Simulation summary

| Formula | Space group | System | Functional | Lattice constant a [Å] | Lattice constant b [Å] | Lattice constant c [Å] | Density [g/cm³] | Mean distance to the nearest neighbour [Å] | Shortest distance from Ba to its first shell of neighbours [Å] |
|---|---|---|---|---|---|---|---|---|---|
| Ba2LaCu2TlO7 | Pmm2 | +0.5% uniaxial strain along [001] | r²SCAN | 3.897 | 12.63 | 3.953 | 7.314 | 2.172 | 2.618 |